First-principles data

ωB97X-D3(BJ) gives gaseous ZrCl2(NMe2)2⁻ (doublet, anion of: dichlorobis(dimethylamido)zirconium) a q$_{Hirshfeld}$(Zr) of 0.40 e, a per-atom Cl Hirshfeld charge of -0.39 e, a net Hirshfeld charge of each dimethylamido group of -0.31 e, an integrated spin density on the Zr atom (Hirshfeld partitioning) of 0.80, a per-atom Cl Hirshfeld spin population of 0.04 and a Hirshfeld spin population on each NMe2 ligand of 0.07.
r2SCAN meta-GGA predicts that an O atom (bonded to 1 In and 2 Ga; 2.89 Å from the defect) at interstitial H (charge -1; as H on metal; nearest metals Ga at 1.5 Å, Zn at 2.6 Å, Ga at 3.0 Å, Ga at 3.0 Å and Ga at 3.1 Å) in amorphous phase of In-Ga-Zn-O with 1:3:2 cation stoichiometry (remark: not checked against measurements; a learned potential made the glass; usually not the lowest form at this charge; without the cell's charged background, about 0.2 eV higher per unit of positive charge; with the core hole its sign may differ) has an initial-state O 1s binding energy relative to the average for oxygen in the defect-free film of -0.14 eV and a change in the atom's initial-state O 1s binding energy on introducing the defect of -0.10 eV.